DFT results

Crystal	Case	Functional	Remark	Intensity-weighted band center in the harmonic approximation [cm-1]	ν̃_harm with H replaced by ²H [cm-1]
α-cristobalite SiO2(101) with 4.9 single silanols per nm²	band of the O-H stretch of weakly hydrogen-bonded OH bonded to Si (the lower in wavenumber of 2 such; 2 modes per cell) at the reacting site before the step O-H* + SiMe3(NC4H8) → O-SiMe2(NC4H8)* + CH4, 1.6 nm² cell	r2SCAN+rVV10	such values missed their lab check in r2SCAN+rVV10	3697	2693